Calculated properties

HSE06@PBE gives the (010) surface of Cd2ZnS2Se in Cm (8.0 Å film) an ionization energy of 6.49 eV.

r2SCAN+rVV10 gives IrCoGeSi in P21 (remark: doubtful: it includes the strain energy of another functional's geometry) a formation energy of -0.27 eV per atom.

DFT (PBE) predicts that AlBP₂ in #115 (remark: doubtful: the cell and its end members may not have kept one structure) has an energy of mixing from AlP and BP in the F-43m structure of 262.6 meV/atom.

PBE+SOC gives the face-centered cubic platinum (001) surface (3.9 Å film) a density of states within about 0.2 eV of the Fermi level of 1.696 states/eV per atom.